First-principles data

| formula | case | method | surface energy referenced to the bulk and molecular H2 [J/m²] |
|---|---|---|---|
| 4H-Ge (10-10) surface | 13.9 Å slab, dangling bonds saturated with H | PET-MAD-S 1.6+D3(BJ) (machine-learned potential) | 0.489 |